Crystal & System & Theory & Remark & Isotropic In-115 hyperfine coupling constant of the atom with the largest spin density, charge state -2 [MHz] \\
\hline
near-interface V_As at the cation-terminated In$_{0.5}$Ga$_{0.5}$As(001)/Al$_{2}$O$_{3}$ interface & 2.0 Å into the In0.5Ga0.5As from interface 1, the upper cation-terminated (001) face of In0.5Ga0.5As against Al2O3, at a site bonded to 2 Ga + 2 In & hybrid DFT (HSE06) & one site in one model; this method missed its lab check & 3314.4 \\